{"compound": "CoPdGe4", "space_group": "R-3m", "system": "-3% biaxial strain in the (0001) plane, other dimensions held", "method": "HSE06", "electronic DOS in a window of about ±0.2 eV centered on the Fermi energy [states/eV per atom]": 0.205, "ΔE vs. the undeformed cell [meV atom⁻¹]": 28.40, "average in-plane stress (tensile positive) [GPa]": -10.10}
{"compound": "EuTi2Ir2", "space_group": "I4/mmm", "method": "r2SCAN+SOC", "electronic DOS in a window of about ±0.2 eV centered on the Fermi energy [states/eV per atom]": 1.203, "largest atomic spin magnetic moment [μB]": 6.421, "magnitude of the largest atomic orbital magnetic moment [μB]": 0.445}
{"compound": "VCu", "space_group": "P2_1/m", "method": "vdW-DF", "electronic DOS in a window of about ±0.2 eV centered on the Fermi energy [states/eV per atom]": 0.998, "polarization-averaged intraband plasma energy [eV]": 4.844, "orientationally averaged ρλ figure of merit [10⁻¹⁶ Ω m²]": 7.822}
{"compound": "Pd2CuSn4", "space_group": "R-3m", "method": "HISS", "remark": "doubtful", "electronic DOS in a window of about ±0.2 eV centered on the Fermi energy [states/eV per atom]": 0.273}
{"compound": "ScZrRhCu", "space_group": "F-43m", "system": "+2.25% biaxial strain in the (001) plane", "method": "BLYP", "electronic DOS in a window of about ±0.2 eV centered on the Fermi energy [states/eV per atom]": 0.786, "Fermi-surface average of v_F [10⁵ m/s]": 3.702}
{"compound": "CaZn3", "space_group": "Pm-3m", "method": "HSE06", "electronic DOS in a window of about ±0.2 eV centered on the Fermi energy [states/eV per atom]": 0.426, "Fermi-surface average of v_F [10⁵ m/s]": 9.088}
{"compound": "MoP", "space_group": "P-6m2", "system": "+3% biaxial strain in the (11-20) plane", "method": "PBEsol", "electronic DOS in a window of about ±0.2 eV centered on the Fermi energy [states/eV per atom]": 0.405, "Fermi-surface average of v_F [10⁵ m/s]": 6.079, "ΔE vs. the undeformed cell [meV atom⁻¹]": 36.88, "average in-plane stress (tensile positive) [GPa]": 13.51}
{"compound": "Zr4ZnInN2", "space_group": "P-6m2", "system": "on the lattice of Ti4ZnInN2", "method": "r2SCAN", "electronic DOS in a window of about ±0.2 eV centered on the Fermi energy [states/eV per atom]": 0.347}